{"formula": "ordered Zn0.5Hg0.5Te", "sg": "R3m, #160", "case": "(11-20) slab, 9.1 Å slab", "xc": "PBE+D3(BJ)", "remark": "doubtful: it includes the strain energy of another functional's geometry", "surface formation energy [J/m²]": 0.31}
{"formula": "ordered Ba0.5Sr1.5HgBi2", "sg": "Cm, #8", "xc": "GGA-PBEsol", "DOS near EF (about ±0.4 eV) [states/eV per atom]": 0.244, "enthalpy of mixing ΔH_mix from the Ibam end members Ba2HgBi2 and Sr2HgBi2 [meV/atom]": 5.922}
{"formula": "TiSnS4", "sg": "Imma, #74", "xc": "revTPSS", "remark": "doubtful: it includes the strain energy of another functional's geometry", "enthalpy of formation [eV/atom]": -0.84}
{"formula": "Pt3Au2Ag", "sg": "Amm2, #38", "xc": "PET-OMat-S (machine-learned potential)", "cell volume per atom [Å^3/atom]": 16.6}
{"formula": "Co2C", "sg": "Pnnm", "case": "(001) surface, 5.7 Å film", "xc": "LDA", "average nearest-neighbor distance [Å]": 1.820, "film thickness t from the outermost nuclear positions [Å]": 4.232, "separation of the closest pair of atoms [Å]": 1.796}
{"formula": "Cd3Hg3Se2Te4", "sg": "P1, #1", "case": "substitutional Al on the Hg site (Al_Hg) (site 1 of 3), sublattice concentration 1/6", "xc": "WC", "remark": "doubtful: it includes the strain energy of another functional's geometry", "substitution energy [eV]": -0.04}
{"formula": "PdTeSe", "sg": "P3m1, #156", "xc": "GGA-PBEsol", "lattice parameter a [Å]": 3.905, "c-axis lattice parameter [Å]": 4.879}
{"formula": "PtCu5", "sg": "Cmmm, #65", "case": "(010) slab, 10.8 Å slab", "xc": "r²SCAN", "work function φ [eV]": 4.49}